DFT results

r2SCAN meta-GGA run on tetragonal PuSbTe(100) surface (P4/nmm), film 10.7 angstroms in thickness finished: E_vac − E_F = 4.18 eV
HSE06 hybrid DFT run on monoclinic La6SiP2S3 (C2/m), neutral P on the S site (site 1 of 2), 36-atom supercell, elemental reference states (remark: doubtful: it includes the strain energy of another functional's geometry) finished: ΔE_f = 1.21 eV
r2SCAN meta-GGA run on Cs2MgCdAs2 (P-4m2) finished: cell volume per atom = 31.5 Å³ per atom
DFT-LDA run on tetragonal strontium palladium antimonide SrPdSb(100) surface (I4_1md), film 9.0 angstroms in thickness finished: density of states N(E) averaged over approximately E_F ± 0.2 eV = 0.642 states/eV per atom
SG4 run on HfTiS4 (Imma) finished: cell volume per atom = 20.2 Å³ per atom
DFT (PBEsol) run on Sc2Pt5Zn, (100) film, about 8 Å thick (on the ordered crystal's own axes), with Rh for the outermost Pt finished: density of states N(E) averaged over approximately E_F ± 0.2 eV = 0.525 states/eV per atom
r2SCAN meta-GGA run on tetragonal Mg2NiAg intermetallic (P4/mmm) (remark: doubtful: the k-mesh, or the interpolation on it, may be too coarse) finished: unit-cell edge length a = 3.046 angstrom, unit-cell edge length c = 6.858 angstrom
DFT-LDA run on tetragonal Pt2Si, substitutional Re impurity at the Pt site, substituted fraction x = 1/16 finished: density of states N(E) averaged over approximately E_F ± 0.4 eV = 0.275 states/eV per atom
DFT (PBEsol) run on orthorhombic Ti3Nb2Ru6Al intermetallic (Pmm2), substitutional vanadium impurity at the Ti site (next to 8 Ru), substituted fraction x = 1/6 (remark: doubtful: the average over energy may be far from the value at the Fermi level itself, and can even change the other way) finished: density of states N(E) averaged over approximately E_F ± 0.4 eV = 0.683 states/eV per atom
r²SCAN+SOC run on orthorhombic Y6RuRh5 intermetallic (Cmmm), (010) slab, film 21.5 angstroms in thickness (remark: doubtful: it includes the strain energy of another functional's geometry) finished: γ_surf = 1.46 J/m²
r²SCAN+SOC run on orthorhombic Zr2TiIr2In3 intermetallic (Amm2), (010) slab, film 12.9 angstroms in thickness (remark: doubtful: it includes the strain energy of another functional's geometry) finished: γ_surf = 1.82 J/m²
DFT (PBEsol) run on cubic sodium palladium hydride Na2PdH6 (Fm-3m) finished: cell volume per atom = 10.5 Å³ per atom
TASK run on cubic SiN2 (Pa-3) finished: median energy of optical excitations = 12.37 eV
DFT-LDA run on monoclinic Hf3TiS5Se3 (Cm) (remark: doubtful: the gap is so narrow that the bands may be inverted) finished: hole effective mass m_h* harmonically averaged over directions = 0.338 mₑ
HSE06 hybrid DFT run on orthorhombic calcium titanium oxide CaTi2O4 (Cmcm), substitutional Cd impurity at the Ti site, substituted fraction x = 1/12 (remark: doubtful: the cell isn't fully relaxed) finished: density of states N(E) averaged over approximately E_F ± 0.4 eV = 0.047 states/eV per atom
DFT (PBEsol) run on orthorhombic AlGa3Sb2As2 (Amm2) finished: ΔH_f = -0.14 eV atom⁻¹